Calculated properties

formula & space group & system & method & remark & surface formation energy [J/m2] \\
\hline
trigonal Hf$_{3}$TaWSi$_{3}$N & P$\bar{3}$1m, #162 & (11$\bar{2}$0) slab & DFT (PBEsol) & - & 2.43 \\
ZnPdO2 & P42/mmc & (100) surface & DFT (r2SCAN) & - & 1.33 \\
triclinic Fe$_{7}$Co$_{4}$Ga & P$\bar{1}$, #2 & (101) slab & DFT (r2SCAN) & - & 2.42 \\
triclinic Bi$_{2}$Sn$_{5}$O$_{13}$ & P$\bar{1}$, #2 & (010) slab & r2SCAN+rVV10 & - & 1.18 \\
hexagonal VRu$_{3}$Ir$_{2}$ & P$\bar{6}$2m, #189 & (0001) slab & DFT (r2SCAN) & - & 2.70 \\
LaRuSi2 & Cmcm & (061) surface & DFT (r2SCAN) & - & 1.34 \\
AgCu4I5 & I-4 & (130) surface & DFT (r2SCAN) & - & 0.16 \\
tetragonal TaIr$_{7}$ & P4/mmm, #123 & (101) slab & DFT (r2SCAN) & - & 3.40 \\
orthorhombic ordered In$_{0.5}$Ga$_{0.5}$As & Pmc2$_{1}$, #26 & (130) slab & r2SCAN+rVV10 & - & 0.67 \\
hexagonal ScReC$_{2}$ & P6$_{3}$/mmc, #194 & (10$\bar{1}$2) slab & DFT (r2SCAN) & - & 2.35 \\
monoclinic LiCuGa$_{2}$O$_{4}$ & Pc, #7 & (001) slab & DFT (r2SCAN) & - & 1.21 \\
orthorhombic CaGeI$_{4}$ & Cmmm, #65 & (110) slab & DFT (r2SCAN) & perhaps lowered by a distortion & 0.13 \\